r²SCAN run on Ti-Pt-Co compound TiPtCo2 (P21/m, monoclinic) finished: mean interatomic distance between cobalt and its 12 nearest neighbouring atoms = 2.634 Å
HSE run on ScBi2AlO6 (scandium bismuth aluminum oxide) (P21/c, monoclinic), (010) face, 5.6 Å thick layer finished: calculated band gap = 3.3 eV
r²SCAN run on ZrTiAs2 (zirconium titanium arsenide) (P-3m1, trigonal) finished: lowest zone-center optical phonon frequency (negative if imaginary) = 104.2 cm⁻¹
GGA-PBEsol run on K2N2Cl (C2/m, monoclinic) (remark: without LO-TO splitting) finished: top zone-centre optical mode = 1896 cm⁻¹
GGA-PBEsol run on TiNiAl2 (P4/mmm), neutral Al vacancy, 32-atom cell finished: DOS near EF (about ±0.4 eV) = 0.660 states/eV per atom
r²SCAN run on Cd2Hg2ZnTe5 (cadmium mercury zinc telluride) (I-4m2, tetragonal), (100) face, 6.8 Å thick layer finished: ionization energy = 5.1 eV
AM05 run on Mg-Y-Sn compound MgY2Sn9 (P4/mmm, tetragonal), titanium-for-yttrium substitution, 1/4 substitution finished: DOS near EF (about ±0.4 eV) = 0.546 states/eV per atom
HSE run on MgZnSi2Sb2As2 (C2, monoclinic) finished: mean interatomic distance between magnesium and its 4 nearest neighbouring atoms = 2.685 Å, mean interatomic distance between zinc and its 4 nearest neighbouring atoms = 2.598 Å